{"compound": "non-crystalline In-Ga oxide of metal composition In:Ga = 1:5", "system": "In atom (bonded to 6 O; 3.74 Å from the defect) at an O vacancy holding two H (charge 0; as two H on metals; the missing O was bonded to 1 In and 2 Ga; nearest metals Ga at 2.0 Å, In at 2.0 Å, Ga at 2.4 Å, Ga at 3.0 Å and Ga at 3.2 Å)", "method": "LAK on r²SCAN geometries", "remark": "such values missed their lab check, which had only other elements; a learned potential made the glass; the sign means little, as η is near 1", "¹¹⁵In quadrupolar coupling constant C_Q [MHz]": 223}
{"compound": "4H-SiC", "space_group": "P63mc", "system": "B on Si's site next to Sc on Si's site, 4H polytype, charge -1, spin 1/2, on the hexagonal site of Si and the quasi-cubic site of Si, about Cs symmetry, nucleus: Si with 4 C at 1.87 to 1.90 Å, 1.88 Å from the atom with the most spin, mean of 2 alike", "method": "HSE06", "remark": "the isotropic part lacks core polarization", "²⁹Si principal hyperfine coupling constant (smallest in magnitude) [MHz]": 29.6, "intermediate-magnitude principal value of the ²⁹Si hyperfine tensor [MHz]": 30.1, "²⁹Si principal hyperfine coupling constant of largest magnitude [MHz]": 30.9}